Calculated properties

| crystal | space group | case | theory | remark | result |
|---|---|---|---|---|---|
| Ti2W2VN5 | I4mm | on the lattice of Ti2Nb2VN5 | PBEsol | - | density of states within about 0.2 eV of the Fermi level 0.508 states/eV per atom |
| Fe4Co2PtNi | Amm2 | -3.6% uniaxial strain along [100], other dimensions held | PBEsol | - | mean distance to the nearest neighbour 2.398 Å; shortest distance from Co to its first shell of neighbours 2.361 Å; longest distance from Co to its first shell of neighbours 2.855 Å |
| PbGe3 | P-4m2 | - | PET-OMat-S (machine-learned potential) | - | volume 29 Å³ per atom |
| Na2Be2O3 | P21/c, no. 14 | +3.38% shear, axes [001] and [010] | r2SCAN | without LO-TO splitting | highest zone-center phonon frequency 844 cm⁻¹ |
| A15 Ta3Si | - | - | r2SCAN | - | volume 17 Å³ per atom |
| Li3InN2 | I41/amd, no. 141 | - | PBEsol | - | density 3.949 g/cm³; mean distance to the nearest neighbour 1.942 Å; lattice constant a 7.362 Å; lattice constant c 10.16 Å; mean distance from the In site to its 2 nearest neighbours 2.042 Å |
| Cr3CuN | Pm-3m, no. 221 | - | r2SCAN | doubtful: a missing or small moment may come from starting with too little spin, or none | volume 11 Å³ per atom |
| Fe3Ni3Se8 | C2/m, no. 12 | - | LDA | - | density of states within about 0.4 eV of the Fermi level 0.840 states/eV per atom; spin polarisation near the Fermi level -12.42 %; largest spin moment on one atom 0.694 μB |
| PtPd2NiGe4 | Pm, no. 6 | ε_[100] = -1.5%, uniaxial | PBE | - | longest distance from Pt to its first shell of neighbours 3.018 Å; mean transverse strain 0.583 % |
| Ga2SeS | P63mc, no. 186 | -0.5% (0001) biaxial strain | HSE06@PBE | - | theoretical band gap 2.1 eV |
| RuH3 | R-3c, no. 167 | P = 12 GPa | r2SCAN | - | net magnetic moment 0.0 μB per atom |
| Na3OI | Pm-3m | - | PET-OMAD-S (machine-learned potential) | - | volume 20 Å³ per atom |
| MnMoSi2 | P21, no. 4 | - | PBE | - | density 6.449 g/cm³; mean distance to the nearest neighbour 2.387 Å; lattice constant a 4.751 Å; lattice constant b 4.713 Å; lattice constant c 4.763 Å; β of the conventional cell 90.70 ° |
| CoNiBr4 | - | 2D sheet | WC | - | net magnetic moment 0.8 μB per atom |
| MgZnO2 | P-3m1, no. 164 | ε_[11-20] = +2.4%, uniaxial | r²SCAN+D3(BJ)-ATM | - | mean electron effective mass 0.34 electron masses |
| NbSF2 | P4/mmm, no. 123 | - | PBEsol | - | density of states within about 0.2 eV of the Fermi level 0.458 states/eV per atom; mean Fermi velocity 5.036 10⁵ m/s |
| MoReS3Te | P3m1, no. 156 | - | r²SCAN+rVV10 | - | density of states within about 0.2 eV of the Fermi level 0.351 states/eV per atom |
| PbGe2SiO8 | C2, no. 5 | - | PBE | - | theoretical smallest direct gap 1.638 eV |
| TiNbN2 | P4/mmm, no. 123 | ε_[001] = +1.6%, uniaxial | PBE | doubtful: the k-mesh, or the interpolation on it, may be too coarse | density of states within about 0.2 eV of the Fermi level 0.496 states/eV per atom; mean Fermi velocity 7.207 10⁵ m/s |
| GePb3C3Sn | Pm, no. 6 | - | LAK | - | density of states within about 0.2 eV of the Fermi level 0.150 states/eV per atom |
| D023 HfAl3 | I4/mmm, no. 139 | P = 10 GPa | PBE | - | density of states within about 0.2 eV of the Fermi level 0.274 states/eV per atom |
| SrMgCuBi2 | P3m1, no. 156 | - | MACE-MPA-0 (machine-learned potential) | - | bulk modulus 39 GPa |
| Al8P7As | R3m | - | PET-OMAD-S (machine-learned potential) | - | elastic constant C44 37.20 GPa; Poisson's ratio (Hill average) 0.278; Vickers hardness (empirical estimate) 6.359 GPa; longitudinal speed of sound in a polycrystal 7.348 km/s; transverse speed of sound in a polycrystal 4.073 km/s; elastic Debye temperature 491.5 K |
| KScAg4O4 | I-4m2 | - | r2SCAN | - | theoretical band gap 1.4 eV |